Formula & Symmetry & System & Method & Enthalpy difference with respect to the P-4m2 structure [meV/atom] \\
\hline
O4 Si1 Zr1 & Cmmm, #65 & at 3 GPa & PBEsol & -251.1 \\